Q: What does r2SCAN give for BaSrGa₃ (space group Cmcm, orthorhombic)?
A: The lightness in the CIE L*a*b* color space is 74, the colour parameter a* is 6, the color parameter b* is 6 and the colour coordinate C* (CIELAB) is 9.

Q: What does r2SCAN give for La2Au7Al3 (space group P2/m)?
A: The real part of the dielectric function at 633 nm is -6.8 and the imaginary dielectric function ε_2(633 nm) is 13.